Simulation summary

Cu2Sb-type MnAlGe [P4/nmm], V substituting for Mn, 1 in 8
functional: HSE12s
density of electronic states g(E) within roughly 0.4 eV on either side of the Fermi level: 0.273 states/eV per atom
spin polarization around the Fermi energy: -21.47 %
total magnetization of the cell: 25.17 μ_B
largest atomic spin magnetic moment: 3.918 μ_B

gamma-Nb4N3 [No. 139], Pb_Nb defect (5-fold site), 5% Pb doping
functional: HSE
density of electronic states g(E) within roughly 0.4 eV on either side of the Fermi level: 0.303 states/eV per atom

MgHgBeS3 [No. 156], (11-20) facet, 7.7 Å thin film
functional: HSE06@PBE
computed band gap: 2.90 eV

Ti2AlC MAX phase, Pt_Ti defect, 25% Pt doping
functional: r2SCAN+SOC
density of electronic states g(E) within roughly 0.4 eV on either side of the Fermi level: 0.470 states/eV per atom

Sc4AgZn2Al [No. 166], (10-10) facet, 5.5 Å thin film
functional: HSE
density of electronic states g(E) within roughly 0.2 eV on either side of the Fermi level: 0.644 states/eV per atom

ZrTiO4 [I41md], (110) surface, 9.4 Å film
functional: BLYP
valence band maximum below the vacuum level: 7.25 eV

AuAg2In [No. 139], (100) facet, 6.1 Å thin film
functional: TM
remark: doubtful: it includes the strain energy of another functional's geometry
surface energy: 1.24 J/m²

IrRhAl4, (010) slab, about 7 Å thick, orientation given in the ordered crystal's axes, with cobalt in place of the outermost aluminum
functional: GGA-PBEsol
density of electronic states g(E) within roughly 0.2 eV on either side of the Fermi level: 1.066 states/eV per atom
largest atomic spin magnetic moment: 1.717 μ_B

YPtP [No. 187], (11-20) facet, 12.2 Å thin film
functional: r²SCAN
surface energy: 1.50 J/m²

VSe [Cmcm], Na substituting for V, 1 in 16
functional: r²SCAN
cell length a: 3.833 Å
lattice parameter b: 6.398 Å
c lattice constant: 6.074 Å
mean distance between the dopant and its 6 nearest neighbours: 2.727 Å
relative change in mean atomic volume: 0.922 %

Au2Sn3 [No. 167], (10-11) facet, 5.9 Å thin film
functional: GGA-PBEsol
computed band gap: 0.00 eV

VW8Mo4 [No. 166], (10-11) facet, 3.8 Å thin film
functional: GAM
work function Φ: 4.04 eV